Calculated properties

compound	symmetry	case	theory	remark	work function [eV]
ZnRhSr	-	thin (100)-oriented layer, about 9 Å thick, orientation given in the ordered crystal's axes, with copper in place of the outermost rhodium	PBEsol	-	3.1
Mg3Y2Au4	P-3m1	(11-20) surface, 9.5 Å film	optB88-vdW	-	3.4
monoclinic Sn4Ni2Co	C2/m, #12	(110) surface plane, 3.8 Å slab	HSE06	doubtful	4.5
orthorhombic PdIrHf2	Cmcm, #63	(001) surface plane, 8.6 Å slab	r²SCAN+SOC	-	4.2
CoTiGe	-	thin (10-10)-oriented layer, about 10 Å thick, orientation given in the ordered crystal's axes, with palladium in place of the outermost cobalt	LDA	-	5.1
NiMoTiHf	-	thin (110)-oriented layer, ca. 9 Å thick, outermost nickel exchanged for platinum	PBEsol	-	4.6
rhombohedral VTi2WC4	R3m, #160	(11-20) surface plane, 6.0 Å slab	HSE12s	-	4.1
CrPtNi3	C2/m	(100) surface, 12.7 Å film	PBEsol	-	4.6